First-principles data

- amorphous HfO2 with 6.7 OH per nm², reaction [C7H7N]H* + Hf(NMe2)4 → [C7H7N]Hf(NMe2)3* + HNMe2 (Hf(NMe2)4 = tetrakis(dimethylamido)hafnium) at a full inhibitor layer of p-toluidine (bound by toluidine + OH* → C7H8N* + H2O; 4.2 per nm²), less one molecule per cell,, 1.19 nm² cell: rev-vdW-DF2//r2SCAN+rVV10 (remark: not checked against measurements; one patch of a glass that a learned potential made; other bonds change too) reaction energy (from the separated reactants to the adsorbed products) 1.01 eV, reaction energy (from the separated reactants to the separated products) 0.16 eV